{"compound": "5-atom molybdenum nucleus on the clean RuO2(110) surface", "system": "energetically preferred 3D or upright adsorption geometry", "method": "GGA-PBEsol", "remark": "the slab's magnetism may be an artefact", "shortest Mo-Mo distance in the cluster [Å]": 2.60, "d_min(O_surf) [Å]": 1.89, "cluster charge by Bader (QTAIM) partitioning [e]": 5.11, "Hirshfeld net spin population N↑ − N↓ of the cluster [Bohr magnetons]": 0.0, "cluster adhesion energy referenced to the unrelaxed gas-phase cluster in its supported shape (positive means bound) [eV]": 20.89}
{"compound": "5-atom molybdenum nucleus on the clean MgO(100) surface", "system": "energetically preferred 3D or upright adsorption geometry", "method": "r2SCAN+rVV10", "shortest Mo-Mo distance in the cluster [Å]": 2.22, "d_min(O_surf) [Å]": 2.06, "cluster charge by Bader (QTAIM) partitioning [e]": -0.18, "Hirshfeld net spin population N↑ − N↓ of the cluster [Bohr magnetons]": 1.7, "cluster adhesion energy referenced to the unrelaxed gas-phase cluster in its supported shape (positive means bound) [eV]": 4.25}
{"compound": "Mo_2 on single-layer WS2", "system": "energetically preferred 3D or upright adsorption geometry", "method": "r2SCAN+rVV10", "shortest Mo-Mo distance in the cluster [Å]": 2.03, "d_min(S_surf) [Å]": 2.70, "cluster charge by Bader (QTAIM) partitioning [e]": 0.43, "Hirshfeld net spin population N↑ − N↓ of the cluster [Bohr magnetons]": 0.7, "cluster adhesion energy referenced to the unrelaxed gas-phase cluster in its supported shape (positive means bound) [eV]": 1.06}
{"compound": "2-atom Mo nucleus on low-cristobalite SiO2(101) covered with 4.9 Si-CH3 moieties per nm²", "system": "most stable isomer lying flat on the surface", "method": "r2SCAN+rVV10", "remark": "the flat form isn't level", "shortest Mo-Mo distance in the cluster [Å]": 2.01, "d_min(H_surf) [Å]": 2.68, "cluster charge by Bader (QTAIM) partitioning [e]": 0.10, "Hirshfeld net spin population N↑ − N↓ of the cluster [Bohr magnetons]": 0.1, "cluster adhesion energy referenced to the unrelaxed gas-phase cluster in its supported shape (positive means bound) [eV]": 0.32}